Calculated properties

Within r2SCAN, a random zinc-blende Cd0.5Zn0.5Te alloy is found to have a lattice constant a of 6.333 Å, a mean Cd-Te bond length of 2.824 Å and a mean Te-Zn bond length of 2.667 Å. Within r2SCAN, a hafnium substitutional in diamond cubic elemental silicon (Fd-3m) (q = 0) (remark: such values missed their lab check; one k-point can split like atoms by about 0.3 eV; the frozen core may make Si's shifts 10 to 20% too large) is found to have an initial-state Si 2p binding-energy shift from the perfect crystal (mean over 4 atoms 2.6 Å from the defect's centre) of -0.69 eV and an initial-state Si 2p binding-energy shift from the perfect crystal (mean over 11 atoms 3.9 Å from the defect's centre) of 0.05 eV. Within ωB97M-V//ωB97X-D3(BJ), the gas-phase dissociation Mg(NHMe)2⁺ → Mg(NHMe) + NHMe⁺ (rearranged) (remark: not checked against measurements) is found to have a dissociation energy at 0 K of 1.48 eV. Within CCSD(T)//PBE0-D3(BJ), the gas-phase reaction AlCl2(NEtMe) → AlCl(NEtMe) + Cl (remark: not checked against measurements) is found to have a bond dissociation enthalpy at 298 K of 492.9 kJ/mol. Within ωB97M-V without VV10//ωB97X-D3(BJ), gaseous SnMe3(OAc) (name: (acetato)trimethyltin) (remark: not checked against measurements) is found to have a mean static electronic polarizability of 16.0 Å³. Within LC-ωPBE-D3(BJ)/SMD//B3LYP-D4, Ta–O bond cleavage in TaO(OH)2-OTaO(OH)2 (a cluster model of Ta2O5) by HCl in aqueous solution (via initial addition of the incoming ligand to the metal, 1 M etchant as a preformed complex, 3 added explicit waters) (remark: this method missed its lab check; rough, as its top isn't a saddle; the metal has fewer neighbors than in many solids, so may react far more easily than its film; the metal may hold too few waters; ωB97M-V's barriers on metals are below measured ones; forms with a further bridge, which can be much lower, were left out) is found to have a Gibbs energy barrier at 25 °C (largest rise from the reactants or any minimum reached first) of 35.7 kJ/mol and a log10 of the Eyring rate per bond in s⁻¹ (25 °C, 1 mol/L of preassociated etchant) of 6.5. Within r2SCAN+rVV10, an inhibitor layer of (dimethylamino)dimethyl(octyl)silane (bound by SiMe2(nOct)(NMe2) → SiC11H26N* + CH3*) on pristine W(110) (1.48 nm² periodic slab model) (remark: this method missed its lab check on layers' densities and losses; this form may be reached only by further steps) is found to have a saturation coverage (until sites run out or further molecules gain over 1.6 eV less than the first) of 1.3 molecules per nm². A surface Si atom (bonded to 3 Co and 3 Si, and to O of the adsorbate; level with the adsorbate-free surface's top heavy atom) beside intact adsorbed AlMe2(OiPr) on bare CoSi2(111), ending in a Si-Co-Si trilayer (coverage 0.91 per nm²) was studied in r2SCAN+rVV10 (remark: at best metastable, as a reacted form is lower), where its shortest bond length Si-Co equals 2.27 Å, its longest bond length Si-Co equals 2.30 Å, its shortest bond length Si-Si equals 2.58 Å, its longest bond length Si-Si equals 2.60 Å and its bond length Si-O (to the adsorbate) equals 1.73 Å. A Pt atom (in C9H15Pt; bonded to 8 C) of the adsorbed product of the step Pt(MeCp)Me3 → C9H15Pt* + H* (Pt(MeCp)Me3 dissociates at a C-H bond of the ring's methyl) on (2×2) phase of fcc-site O on Ir(111) at 1/4 ML coverage (θ = 0.98 nm⁻²) was studied in RPBE ΔSCF on r2SCAN+rVV10 geometries (remark: its lab check passed, but had no case like this; its calibration, in a metal, may not carry over; the product may have lower forms; less sure for a transition metal in a compound), where its core-level Pt 4f7/2 binding energy (from the Fermi level, calibrated to one measured line) equals 73.17 eV. An In atom (bonded to 6 O at 2.03 to 2.33 Å) in amorphous In-Ga-Zn oxide (In:Ga:Zn = 4:2:3) (defect-free, quenched sample 4) was studied in LAK on r2SCAN geometries (remark: such values missed their lab check, which had only other elements; a learned potential made the glass), where its quadrupole coupling C_Q of ¹¹⁵In equals 271 MHz. Interstitial Au in α-quartz SiO2 (P3221) (charge 0, spin 1/2, about C1 symmetry, nucleus: Si with 4 O at 1.62 to 1.71 Å and 1 Au at 2.42 Å, 2.42 Å from the atom with the most spin) was studied in PBEsol on HSE06 geometries (remark: this charge is never the stable one; the isotropic part lacks core polarization), where its isotropic ²⁹Si hyperfine coupling a equals -42.6 MHz and its axial ²⁹Si hyperfine coupling b (A∥ = a + 2b) equals -5.51 MHz. Mo(N(CH3)2)4 adsorbed on Mo(110) precovered with 11.4 Si per nm² (1.75 nm² cell) was studied in RPBE//rev-vdW-DF2 (remark: the same calculation in rev-vdW-DF2 missed its lab check on clean surfaces; includes a transfer of charge that depends on the cell, and is probably overstated; an adsorbed state may be short-lived; it binds differently on the clean surface), where its change in adsorption energy from the clean surface (positive if weaker) equals 0.21 eV.